Computed values

Zr3Nb2Ge3B [#2]
functional: DFT (r2SCAN)
mass density: 7.43 g/cc
energy above the convex hull of competing phases: 97 meV per atom
cohesion energy: 6.09 eV atom⁻¹
total density of states (TDOS) at EF: 0.33 per eV per atom

Cu9Al16 [#225]
functional: DFT (r2SCAN)
mass density: 4.37 g/cc
energy above the convex hull of competing phases: 2 meV per atom
cohesion energy: 3.91 eV atom⁻¹
total density of states (TDOS) at EF: 0.25 per eV per atom

AgSiP [#160]
functional: r2SCAN+rVV10
mass density: 4.53 g/cc
cohesion energy: 3.88 eV atom⁻¹

Sr3Au2O6 [#38]
functional: DFT (r2SCAN)
mass density: 6.83 g/cc
energy above the convex hull of competing phases: 57 meV per atom
cohesion energy: 4.50 eV atom⁻¹